crystal & space group & functional & remark & result \\
\hline
orthorhombic TiIrPd & Cmcm & r2SCAN & - & interband imaginary permittivity ε″ at 0.5 eV 38; interband imaginary permittivity ε″ at 0.75 eV 41; interband imaginary permittivity ε″ at 1 eV 45; interband imaginary permittivity ε″ at 1.25 eV 34; interband imaginary permittivity ε″ at 1.5 eV 28; interband imaginary permittivity ε″ at 2 eV 33 \\
rhombohedral Mg$_2$CrTi$_3$S$_8$ & R$\bar{3}$m & r2SCAN & - & average volume of magnesium atoms by Bader partitioning 6.3 Å3; average volume of chromium atoms by Bader partitioning 10.2 Å3; average volume of titanium atoms by Bader partitioning 9.8 Å3; average volume of sulfur atoms by Bader partitioning 27.9 Å3 \\
orthorhombic Ca$_7$HfN$_6$ & Ibam & r2SCAN with spin–orbit coupling & - & valence-band spin splitting 0.00 meV; α (VB spin splitting) 0.00 eV Å; conduction-electron spin splitting 0.00 meV; k-linear conduction-band spin-splitting coefficient 0.00 eV Å \\
tetragonal Ti$_5$VZn$_2$ & I4/mmm & r2SCAN & - & ΔH$_f$ -0.09 eV atom⁻¹ \\
C12H6N4O2Zn & Pc & r2SCAN+rVV10 & - & 11 component of the elastic stiffness tensor in Voigt notation 29.6 GPa; 12 component of the elastic stiffness tensor in Voigt notation 24.3 GPa; 13 component of the elastic stiffness tensor in Voigt notation 17.3 GPa; 22 component of the elastic stiffness tensor in Voigt notation 69.6 GPa; 23 component of the elastic stiffness tensor in Voigt notation 26.8 GPa; 33 component of the elastic stiffness tensor in Voigt notation 32.7 GPa \\
orthorhombic Rh$_2$IrO$_6$ & Pnnm & r2SCAN & - & lightness in the CIE L*a*b* color space 59; a* coordinate in CIELAB color space 1; b* -3; CIELAB chroma C* 4 \\
triclinic C$_{17}$H$_{20}$O$_2$ & P$\bar{1}$ & r2SCAN+rVV10 shifted to the HSE06 gap & - & threshold energy for direct absorption of 1 per micrometer 3.81 eV; calculated absorption edge offset above E$_g$ 0.01 eV; threshold energy for direct absorption of 10 per micrometer 3.87 eV; α$_{direct}$ at λ = 589 nm 0.00 per μm; ideal PCE at 0.5 μm absorber thickness (direct transitions only) 0.2 % \\
monoclinic MgAg$_3$In & P2$_1$/c & r2SCAN & - & ħω_p 5.41 eV; RMS Fermi velocity 8.46 ×10⁵ m/s; λ × ρ$_0$ 15.5 ×10⁻¹⁶ Ω m²; minimum unscreened plasma frequency 5.05 eV; maximum plasma frequency 5.72 eV; ρλ along the most favorable axis 14.2 ×10⁻¹⁶ Ω m² \\
monoclinic TiGe$_2$F$_8$ & C2/m & r2SCAN+U+rVV10 & - & shortest Ge–F bond length 1.84 Å; shortest Ti–F bond length 1.87 Å \\
monoclinic C$_3$H$_6$CdO$_6$ & C2/c & r2SCAN with spin–orbit coupling & - & valence-band spin splitting 0.00 meV; α (VB spin splitting) 0.00 eV Å; conduction-electron spin splitting 0.00 meV; k-linear conduction-band spin-splitting coefficient 0.00 eV Å \\
orthorhombic AgBSe$_2$ & Pna2$_1$ & r2SCAN & - & shear modulus 25.1 GPa; Young's modulus of elasticity 68.2 GPa; Poisson coefficient 0.36; calculated density 5.94 g/cm^3; inverse volume compressibility 78.4 GPa; elastic anisotropy index Aᵁ 0.14 \\
rhombohedral RbTl2HoCl6 & R3 & r2SCAN+rVV10 & 4f levels left out & distance to the convex hull 50 meV/atom; calculated density 4.49 g/cm^3 \\
orthorhombic Ti$_6$AsN$_4$ & Cmcm & r2SCAN & - & density of states at the Fermi energy 0.49 per eV per atom \\
hexagonal lithium astatide & P6$_3$mc & r2SCAN shifted to the HSE06 gap with spin–orbit coupling & - & RI at 589 nm (polarization ⊥ c) 2.03; RI at 589 nm (along c) 2.04 \\
monoclinic YPd$_8$In$_2$ & C2/m & r2SCAN & - & 5p orbital population per In atom (occupied states) 2.0; DOS-weighted average of E − E$_F$ over occupied In 5p states -3.65 eV \\
rhombohedral BBO & R3c & r2SCAN & - & average volume of barium atoms by Bader partitioning 25.5 Å3; average volume of boron atoms by Bader partitioning 1.6 Å3; average volume of oxygen atoms by Bader partitioning 17.0 Å3 \\